RhCd₂ in P4/mmm, -0.8% biaxial strain in the (001) plane | RPBE | density of states within about 0.4 eV of the Fermi level 0.374 states/eV per atom
WMoSe2Te2 in Pm, Sb substituting for Se (site 3 of 4), 25% Sb | DFT (LDA) | density of states within about 0.4 eV of the Fermi level 0.368 states/eV per atom